DFT results

DFT-LDA gives P42/nmc-phase Hf$_{0.5}$Zr$_{0.5}$O$_{2}$ whose cation sites are 3.12% Ba and whose O sites are 1.56% vacant, the vacancies compensating the dopant (in-plane lattice fixed to the polar phase's (001) plane at 0% biaxial strain, most stable orientation of this phase, one Zr$_{16}$Hf$_{15}$BaO$_{63}$ special quasirandom structure) (remark: not checked against measurements; the tetragonal cell is distorted, and is tetragonal only on average) a shortest cell edge in the pseudocubic setting of 4.999 angstrom, an intermediate pseudocubic lattice parameter of 5.066 angstrom and a length of the longest pseudocubic cell edge of 5.217 angstrom.

r2SCAN+rVV10 predicts that ZrO$_{2}$ in the tetragonal P42/nmc phase (epitaxially strained to the (001) plane of the polar phase at +2% biaxial strain, in its own lowest-energy orientation) (remark: not checked against measurements; the tetragonal cell is distorted, and is tetragonal only on average) has a shortest cell edge in the pseudocubic setting of 5.138 angstrom, an intermediate pseudocubic lattice parameter of 5.162 angstrom and a length of the longest pseudocubic cell edge of 5.376 angstrom.

DFT-LDA gives C-doped tetragonal ZrO$_{2}$ (P42/nmc) with 3.12% of the cation sites substituted (0 GPa, Zr$_{31}$CO$_{64}$ quasirandom supercell, single configuration) (remark: not checked against measurements) a shortest cell edge in the pseudocubic setting of 5.036 angstrom, an intermediate pseudocubic lattice parameter of 5.037 angstrom and a length of the longest pseudocubic cell edge of 5.099 angstrom.

DFT (r2SCAN) gives monoclinic (P21/c) HfO2 with Ce on 6.25% of the cation sites (clamped to the polar phase's (001) plane at +3% biaxial strain, in its own lowest orientation, one quasi-random Hf30Ce2O64 cell) (remark: not checked against measurements) a shortest cell edge in the pseudocubic setting of 5.116 angstrom, an intermediate pseudocubic lattice parameter of 5.210 angstrom and a length of the longest pseudocubic cell edge of 5.426 angstrom.

DFT (r2SCAN) predicts that gadolinium-doped Hf$_{0.5}$Zr$_{0.5}$O$_{2}$, monoclinic P21/c polymorph, 6.25% cation-site substitution, 1.56% of O sites vacant as compensation (in-plane lattice fixed to the polar phase's (111) plane at +2% biaxial strain, most stable orientation of this phase, one Hf$_{15}$Zr$_{15}$Gd$_{2}$O$_{63}$ special quasirandom structure) (remark: not checked against measurements) has a shortest cell edge in the pseudocubic setting of 5.005 angstrom, an intermediate pseudocubic lattice parameter of 5.163 angstrom and a length of the longest pseudocubic cell edge of 5.339 angstrom.

DFT (PBEsol) predicts that P42/nmc-phase ZrO$_{2}$ whose cation sites are 6.25% Ni and whose O sites are 3.12% vacant, the vacancies compensating the dopant (0 GPa, Zr$_{30}$Ni$_{2}$O$_{62}$ quasirandom supercell, single configuration) (remark: not checked against measurements) has a shortest cell edge in the pseudocubic setting of 5.059 angstrom, an intermediate pseudocubic lattice parameter of 5.068 angstrom and a length of the longest pseudocubic cell edge of 5.147 angstrom.

DFT-LDA predicts that antipolar orthorhombic (Pbca) HfO$_{2}$ doped with 6.25 cat.% Si (0 GPa, Hf$_{30}$Si$_{2}$O$_{64}$ quasirandom supercell, single configuration) (remark: not checked against measurements) has a shortest cell edge in the pseudocubic setting of 4.932 angstrom, an intermediate pseudocubic lattice parameter of 4.994 angstrom and a length of the longest pseudocubic cell edge of 5.138 angstrom.

DFT (PBEsol) predicts that monoclinic (P21/c) ZrO2 with Sr on 3.12% of the cation sites and Ta on 6.25% of the cation sites (stress-free, one quasi-random Zr29Ta2SrO64 cell) (remark: not checked against measurements) has a shortest cell edge in the pseudocubic setting of 5.133 angstrom, an intermediate pseudocubic lattice parameter of 5.218 angstrom and a length of the longest pseudocubic cell edge of 5.294 angstrom.

DFT (PBEsol) gives antipolar orthorhombic (Pbca) ZrO2 with Cr on 12.5% of the cation sites and compensating vacancies on 3.12% of the O sites (stress-free, one quasi-random Zr28Cr4O62 cell) (remark: not checked against measurements) a shortest cell edge in the pseudocubic setting of 5.015 angstrom, an intermediate pseudocubic lattice parameter of 5.036 angstrom and a length of the longest pseudocubic cell edge of 5.193 angstrom.

DFT (r2SCAN) gives antipolar orthorhombic (Pbca) Hf0.5Zr0.5O2 with Al on 6.25% of the cation sites and compensating vacancies on 1.56% of the O sites (clamped to the polar phase's (111) plane at -1% biaxial strain, in its own lowest orientation, one quasi-random Hf15Zr15Al2O63 cell) (remark: not checked against measurements) a shortest cell edge in the pseudocubic setting of 4.993 angstrom, an intermediate pseudocubic lattice parameter of 5.045 angstrom and a length of the longest pseudocubic cell edge of 5.212 angstrom.

DFT-LDA predicts that antipolar orthorhombic (Pbca) ZrO2 with Lu on 12.5% of the cation sites and Nb on 12.5% of the cation sites (stress-free, one quasi-random Zr24Lu4Nb4O64 cell) (remark: not checked against measurements) has a shortest cell edge in the pseudocubic setting of 4.981 angstrom, an intermediate pseudocubic lattice parameter of 5.033 angstrom and a length of the longest pseudocubic cell edge of 5.204 angstrom.

DFT (r2SCAN) gives P42/nmc-phase ZrO$_{2}$ whose cation sites are 12.5% La and whose O sites are 3.12% vacant, the vacancies compensating the dopant (in-plane lattice fixed to the polar phase's (001) plane at +2% biaxial strain, most stable orientation of this phase, one Zr$_{28}$La$_{4}$O$_{62}$ special quasirandom structure) (remark: not checked against measurements; the tetragonal cell is distorted, and is tetragonal only on average) a shortest cell edge in the pseudocubic setting of 5.120 angstrom, an intermediate pseudocubic lattice parameter of 5.253 angstrom and a length of the longest pseudocubic cell edge of 5.401 angstrom.